First-principles data

At the r2SCAN level, TlCr3S5 (space group C2/m, monoclinic) (calculated at 300 K) shows a Λ_median of heat-carrying phonons of 8.5 nm, a v_median of heat-carrying phonons of 2.1 km s⁻¹ and a median heat-carrier lifetime of 4.2 ps. According to r²SCAN+U, V 2p3/2 in MgVO3 (space group Cmcm, orthorhombic) has a binding energy relative to the valence band maximum of 517.14 eV. According to r2SCAN, K2Cu3US5 (space group Cmcm, orthorhombic) (calculated at 300 K) has a median velocity of phonons carrying heat along the worst-conducting direction of 1.4 km s⁻¹ and a median lifetime of heat-carrying phonons along the direction of lowest thermal conductivity of 18 ps. At the r²SCAN with spin–orbit coupling level, n-type conduction in TlSe-type In0.5Ga0.5Te (space group I4/mcm, tetragonal) (remark: The undoped crystal's own electrons and holes change the coefficient by 10 μV/K or more up to 10²⁰ per cm³ at 300 K, up to 10²⁰ at 600 K and up to 10²⁰ at 900 K, and the second set's often at heavier doping and lower temperature too. Those values hang on the overlap, and on giving electrons and holes the same relaxation time. r2SCAN can close a real gap. HSE06 gives these bands a gap of 0.05 eV) shows a maximum PF/τ at 300 K of 8.6 ×10¹⁰ W/(m K² s), a maximum PF/τ at 600 K of 25 ×10¹⁰ W/(m K² s) and a maximum PF/τ at 900 K of 41 ×10¹⁰ W/(m K² s). According to r²SCAN and r²SCAN+rVV10, K2S3 (space group Cmc21, orthorhombic) (remark: signs depend on the cell's orientation) has an EO coefficient r33 of 13.2 pm/V, an EO coefficient r51 of 10.0 pm/V, an EO coefficient r13 of 7.88 pm/V, an EO coefficient r23 of 1.76 pm/V and an EO coefficient r42 of 1.73 pm/V. At the r2SCAN level, AgZn2AlO4 (space group I-42m, tetragonal) (calculated at 600 K) shows a phonon thermal conductivity (κ_ph) of 2.0 W/m-K, a k_L (no isotope scattering) of 2.0 W/m-K, a lattice thermal conductivity at a grain size of 100 nm of 1.8 W/m-K, a phonon thermal diffusivity D_ph of 0.62 mm²/s, a constant-volume volumetric heat capacity ρc_v of 3.17 MJ/(m³ K) and a heat-capacity-weighted mean anharmonic linewidth relative to frequency (%) of 5.8. At the r2SCAN level, GaF3 (space group Cmcm, orthorhombic) shows a formation energy of -2.89 eV/atom. Experimentally, GaF3 (R-3c) has a formation enthalpy of -1163.2 kJ/mol (298 K). According to r²SCAN with spin–orbit coupling, n-type conduction in K3ReO2(CN)4 (space group P-1, triclinic) (remark: The electrons are so heavy that they may hop rather than move in bands, which the calculation assumes) has a Seebeck coefficient (1e+18 cm⁻³ doping, 300 K) of -757 μV K⁻¹, a Seebeck coefficient (1e+19 cm⁻³ doping, 300 K) of -558 μV K⁻¹, a Seebeck coefficient (1e+20 cm⁻³ doping, 300 K) of -359 μV K⁻¹ and a Seebeck coefficient (1e+21 cm⁻³ doping, 300 K) of -152 μV K⁻¹. At the r2SCAN level, Ca2Mg2As2O (space group I4/mmm, tetragonal) (calculated at 600 K) shows a phonon frequency below which 50% of the heat is carried of 91 1/cm and a phonon frequency below which 90% of the heat is carried of 193 1/cm. According to PBEsol, YRhB4 (space group Pbam, orthorhombic) has a superconducting pairing gap of 0.13 meV, a spread in the pairing gap Δ of 77 %, a λ_L of 77 nm, a SC coherence length (ξ) of 450 nm, a phonon-enhanced Sommerfeld coefficient of 4.5 mJ/(K² mol of formula units) and a DOS at E_F summed over both spin channels of 0.22 per eV per atom. At the r2SCAN level, NbV2C2 (space group R-3m, rhombohedral) shows a bulk resistivity at room temperature of 17.0 micro-ohm cm. According to r2SCAN, triclinic WO3 (calculated at 600 K) has a lattice thermal conductivity κ_L of an individual 100 nm crystallite along the a axis of 4.5 W/m-K, an intragranular κ_lat along the b axis (grain size 100 nm) of 3.5 W/m-K and a c-axis κ_ph within one 100 nm crystallite of 2.9 W/m-K.